YMnSiN, slab model of the (100) surface, about 7 Å thick (on the ordered crystal's own axes), with Ni for the outermost Mn by GGA-PBEsol => net magnetization 0.17 μ_B/atom
Ca4Cu3AgCo2O4S4 (C222, #21) by GGA-PBEsol => formation energy -1.38 eV/atom